[DFT-HSE06] wurtzite GaN (P6₃mc), iron–lithium complex (Fe_Ga–Li_Ga), charge 0, spin 5/2, about C1 symmetry, nucleus: Ga with 4 N at 1.93 to 1.95 Å, 5.54 Å from the atom with the most spin (remark: the ground state is unsure; may be spin-contaminated; the isotropic part lacks core polarization): A_iso(⁶⁹Ga) = -19.6 MHz, dipolar hyperfine coupling T(⁶⁹Ga) (A∥ = A_iso + 2T) = 0.20 MHz